DFT results

magnesium mercury telluride MgHg6Te7 [R3m] by PET-OMAD-S (machine-learned potential) (remark: without LO-TO splitting) → top zone-centre optical mode 248 cm⁻¹